BEEF-vdW run on GaHf2C (No. 194), (11-20) slab, 8.1 Å thin film (remark: doubtful: it includes the strain energy of another functional's geometry) finished: surface energy = 2.41 J/m2
SevenNet-l3i5 (machine-learned potential) run on Cu3CoSc4 (No. 123) finished: elastic constant C44 = 26.74 GPa, Poisson's ratio (Hill average) = 0.364, longitudinal speed of sound in a polycrystal = 5.245 km/s, transverse speed of sound in a polycrystal = 2.424 km/s, elastic Debye temperature = 317.5 K
MS-PBEl run on Pt3W (No. 59), (1 0 0) slab, 9.1 Å thin film finished: density of states within about 0.2 eV of the Fermi level = 0.761 states/eV per atom
vdW-DF-C09 run on Al4RuMo (No. 65), (1 0 0) slab, 4.5 Å thin film (remark: doubtful: it includes the strain energy of another functional's geometry) finished: surface energy = 2.06 J/m2
DFT-r2SCAN run on VTaNb3N5 (No. 8) finished: mean distance from V to its 6 nearest neighbours = 2.172 Å, mean distance from Ta to its 6 nearest neighbours = 2.213 Å
DFT-r2SCAN run on Sn2Hg3RbCsS8 (No. 1) finished: formation energy = -0.67 eV/atom
optB88-vdW run on PdPtMg4Ge2 (No. 187) (remark: doubtful: it includes the strain energy of another functional's geometry) finished: formation energy = -0.42 eV/atom
HSEsol run on Ni2TiSi6 (No. 164), (10-10) slab, 9.6 Å thin film finished: calculated band gap = 0.00 eV